First-principles data

bare monoclinic HfO2(001), ordered monolayer of the phosphonic acid C12H27O3P (R-PO(OH)2 → RPO3H* + H*, R = dodecyl, H* on a surface anion), 3.79 molecules per nm², 1 per cell by rev-vdW-DF2 (remark: includes a rearrangement of the surface) -> total number of gauche linkages in the tails 0 per cell, average number of bonds between adsorbate and surface, N<sub>b</sub> 3 per molecule, mean O_ads–Hf_surf bond length 2.29 angstrom
α-Al<sub>2</sub>O<sub>3</sub>(0001) (hydroxylated, 15.3 μ-OH/nm²), ordered monolayer of the silanetriol C10H7F17O3Si (O-H* + R-Si(OH)3 → O-Si(OH)2R* + H2O, R = 1H,1H,2H,2H-perfluorodecyl), molecules packed at 2.56 per nm², 1 to a cell by rev-vdW-DF2 (remark: the silanes aren't cross-linked) -> total number of gauche linkages in the tails 0 per cell, average number of bonds between adsorbate and surface, N<sub>b</sub> 1 per molecule, bond length between the molecule's anchoring Si atom and the substrate O 1.64 angstrom
bare W(110) substrate, ordered monolayer of the phosphonic acid C11H25O4P (R-PO(OH)2 → RPO3H* + ½ H2, R = 11-hydroxyundecyl), molecules packed at 4.04 per nm², 2 to a cell by rev-vdW-DF2 -> total number of gauche linkages in the tails 0 per cell, average number of bonds between adsorbate and surface, N<sub>b</sub> 3 per molecule, mean O_ads–W_surf bond length 2.29 angstrom
bare Cu(111) substrate, ordered monolayer of the carboxylic acid C13H23F3O2 (R-COOH → RCOO* + ½ H2, R = 12,12,12-trifluorododecyl), molecules packed at 4.55 per nm², 1 to a cell by rev-vdW-DF2 -> total number of gauche linkages in the tails 0 per cell, average number of bonds between adsorbate and surface, N<sub>b</sub> 2 per molecule, mean O_ads–Cu_surf bond length 2.03 angstrom
TiO<sub>2</sub>(101) (anatase, clean surface), ordered monolayer of the phosphonic acid C18H39O3P (R-PO(OH)2 → RPO3H* + H*, R = octadecyl, H* on a surface anion), molecules packed at 5.17 per nm², 2 to a cell by rev-vdW-DF2 (remark: protons moved, so the layer isn't quite the equation's product) -> total number of gauche linkages in the tails 0 per cell, average number of bonds between adsorbate and surface, N<sub>b</sub> 1 per molecule, mean O_ads–Ti_surf bond length 2.06 angstrom
bare Co(0001) substrate, ordered monolayer of the thiol C11H24OS (R-SH → RS* + ½ H2, R = 11-hydroxyundecyl), molecules packed at 3.81 per nm², 1 to a cell by rev-vdW-DF2 -> total number of gauche linkages in the tails 0 per cell, average number of bonds between adsorbate and surface, N<sub>b</sub> 3 per molecule, mean S_ads–Co_surf bond length 2.23 angstrom
pristine (111) face of Cu<sub>2</sub>O, ordered monolayer of the amine C8H19N (R-NH2 → RNH2*, R = octyl), molecules packed at 4.84 per nm², 3 to a cell by rev-vdW-DF2 (remark: a non-stoichiometric surface may be more stable; not every molecule is bonded to the surface; includes a rearrangement of the surface) -> total number of gauche linkages in the tails 0 per cell, average number of bonds between adsorbate and surface, N<sub>b</sub> 0.67 per molecule, mean N_ads–Cu_surf bond length 1.92 angstrom
bare Mo(110) substrate, ordered monolayer of the phosphonic acid C10H6F17O3P (R-PO(OH)2 → RPO3* + H2, R = 1H,1H,2H,2H-perfluorodecyl), molecules packed at 2.38 per nm², 1 to a cell by rev-vdW-DF2 -> total number of gauche linkages in the tails 0 per cell, average number of bonds between adsorbate and surface, N<sub>b</sub> 5 per molecule, mean O_ads–Mo_surf bond length 2.24 angstrom
bare TiN(100), ordered monolayer of the carboxylic acid C9H18O2 (R-COOH → RCOO* + ½ H2, R = octyl), 4.48 molecules per nm², 2 per cell by rev-vdW-DF2 -> total number of gauche linkages in the tails 0 per cell, average number of bonds between adsorbate and surface, N<sub>b</sub> 2 per molecule, mean O_ads–Ti_surf bond length 2.07 angstrom
α-cristobalite SiO2(101) with 4.9 single silanols per nm², ordered monolayer of the silanetriol C11H27NO3Si (O-H* + R-Si(OH)3 → O-Si(OH)2R* + H2O, R = 11-aminoundecyl), 2.45 molecules per nm², 1 per cell by rev-vdW-DF2 (remark: the silanes aren't cross-linked) -> total number of gauche linkages in the tails 0 per cell, average number of bonds between adsorbate and surface, N<sub>b</sub> 1 per molecule, bond length between the molecule's anchoring Si atom and the substrate O 1.66 angstrom